DFT results

Cl8H2RbRe [P-1, triclinic] by r2SCAN+rVV10 → in-plane hole mass 5.1 m₀, hole density-of-states effective mass 4.4 m₀, effective valence band density of states (300 K) 2.3e+20 cm^-3, energy offset ΔE to the next same-spin valence band 0.02 eV, separation of the valence-band edges of the two spin channels 1.03 eV
hexagonal sodium bismuthide [P63/mmc, hexagonal] by r2SCAN+rVV10 → Bi-site Vzz 5.90 ×10²¹ V/m², EFG asymmetry parameter η at the Bi site 0.00, Bi quadrupolar coupling magnitude 60.3 MHz, maximum bismuth nuclear quadrupole resonance (NQR) frequency 10.0 MHz
CuPd5Zr6 [P-1, triclinic] by DFT (r2SCAN) → cell volume per atom 18.5 Å^3/atom
FrN2V [Fd-3m, cubic] by hybrid DFT (HSE06) → computed smallest direct band-gap energy Eg,dir 1.25 eV, computed band gap with SOC 1.23 eV, computed lowest direct energy gap with spin–orbit effects 1.25 eV
zirconium disilicide [Fddd, orthorhombic] by DFT (r2SCAN) → unscreened Drude plasma frequency ħω_p 5.53 eV, unscreened plasma energy (minimum over polarisation directions) 5.24 eV, energy of the lowest-lying plasmon 18.42 eV, fraction of incident sunlight absorbed by an opaque specimen 43 %, visible light transmission (VLT) through a 10 nm film 20 %, width of the hyperbolic frequency range 0.00 eV
Ga6Ir7Sc4 [Im-3m, cubic] by DFT (r2SCAN) → 3d orbital population per Sc atom (occupied states) 1.8, occupied Sc 3d band centre relative to EF -2.51 eV, 5d orbital population per Ir atom (occupied states) 8.0, occupied Ir 5d band centre relative to EF -2.74 eV, 4s orbital population per Ga atom (occupied states) 1.2, occupied Ga 4s band centre relative to EF -6.89 eV
Ag2CuSnS4 [I-4], 119Sn Mössbauer spectrum by DFT (r2SCAN) → δIS (Sn, rel. to CaSnO3 or SnO2) 1.55 mm/s, QS(Sn) 0.08 mm/s, Sn-site Vzz -0.94 ×10²¹ V/m², EFG asymmetry parameter η at the Sn site 0.00
B2Rh5Sc2Zr [P4/mbm, tetragonal] by DFT (r2SCAN) → optical reflectivity R at 450 nm 45 %, optical reflectivity R at 550 nm 45 %, optical reflectivity R at 633 nm 46 %, optical reflectivity R at 650 nm 46 %
Cl6H4NW [C2/c, monoclinic] by r2SCAN+U+rVV10 → pressure coefficient of the band gap dE_g/dP -49.0 meV/GPa, computed derivative of the band gap with respect to ln V 0.79 eV, computed derivative of the smallest direct gap with respect to ln V 0.75 eV, volume dependence of the magnetic moment, ∂ln m/∂ln V 0.03, bulk modulus −V(∂P/∂V) 16.0 GPa
PtRuTi [Amm2, orthorhombic] by DFT (r2SCAN) → 3d orbital population per Ti atom (occupied states) 2.8, occupied Ti 3d band centre relative to EF -2.30 eV, 4d orbital population per Ru atom (occupied states) 7.4, occupied Ru 4d band centre relative to EF -2.34 eV, 5d orbital population per Pt atom (occupied states) 8.8, occupied Pt 5d band centre relative to EF -4.03 eV
Ag2La [P6/mmm, hexagonal] by DFT (r2SCAN) → Re(ε) at 633 nm -7.9, imaginary part of the dielectric function at 633 nm 8.4
AlAm2O6Ta [I4/m, tetragonal] by hybrid DFT (HSE06) → computed bandgap energy 1.31 eV
HfSiTi2 [Cmcm, orthorhombic] by DFT (r2SCAN) → optical reflectivity R at 450 nm 46 %, optical reflectivity R at 550 nm 47 %, optical reflectivity R at 633 nm 57 %, optical reflectivity R at 650 nm 58 %
FeMgO12P3Ti [R3c, rhombohedral] by r2SCAN+U → mean Mg Bader volume 5.2 Å^3, mean Fe Bader volume 7.4 Å^3, mean Ti Bader volume 6.9 Å^3, mean P Bader volume 2.8 Å^3, mean O Bader volume 15.5 Å^3
CrFe14Ir [Cmmm] by DFT (r2SCAN) → density of states at the Fermi energy including spin-orbit interaction 0.48 per eV per atom, E_coh with spin-orbit coupling 4.68 eV/atom
Fe14GaGe [Cmmm, orthorhombic] by DFT (r2SCAN) → nearest-neighbour spacing d(Fe–Fe) 2.46 Å, Fe–Ga nearest-neighbor distance 2.50 Å, Fe–Ge nearest-neighbor distance 2.50 Å
AgCe5Sn3 [P63/mcm, hexagonal] by DFT (r2SCAN) → Ce–Ag nearest-neighbor distance 3.19 Å, Ce–Sn nearest-neighbor distance 3.25 Å, nearest-neighbour spacing d(Ce–Ce) 3.31 Å
AlMnPdRh [I-4m2, tetragonal] by DFT (r2SCAN) → L* 80, a* 0.00, CIELAB yellow-blue coordinate b* 2, CIELAB chroma C* 2
CrLu2MgO6 [P-1, triclinic] by r2SCAN+U → Lu-site Vzz -18.9 ×10²¹ V/m², EFG asymmetry parameter η at the Lu site 0.51, Lu quadrupolar coupling magnitude 1594 MHz, maximum lutetium nuclear quadrupole resonance (NQR) frequency 332 MHz, Mg-site Vzz 1.54 ×10²¹ V/m², EFG asymmetry parameter η at the Mg site 0.36
V2W3Cr2 [R-3m] by DFT (r2SCAN) → Cr quadrupolar coupling magnitude 2.06 MHz, maximum chromium nuclear quadrupole resonance (NQR) frequency 1.03 MHz
Co2Fe3Ga3 [R3m, rhombohedral] by DFT (r2SCAN) → mean net atomic charge of Fe from Bader analysis 0.12 e, mean net atomic charge of Co from Bader analysis -0.30 e, mean net atomic charge of Ga from Bader analysis 0.08 e
Cr3GaTa2 [R-3m, rhombohedral] by DFT (r2SCAN) → Ta 5d PDOS at EF (states/eV/Ta atom) 0.52, Cr 3d PDOS at EF (states/eV/Cr atom) 0.62, Ga 4s PDOS at EF (states/eV/Ga atom) 0.047, Ga 4p PDOS at EF (states/eV/Ga atom) 0.16
Ca2Pb3SnTe6 [C2/m, monoclinic] by r2SCAN+rVV10 → mean net atomic charge of Ca from Bader analysis 1.46 e, mean net atomic charge of Pb from Bader analysis 0.80 e, mean net atomic charge of Sn from Bader analysis 0.74 e, mean net atomic charge of Te from Bader analysis -1.01 e
Ti2O2F3 [Cc] by hybrid DFT (HSE06) → computed smallest direct band-gap energy Eg,dir 1.59 eV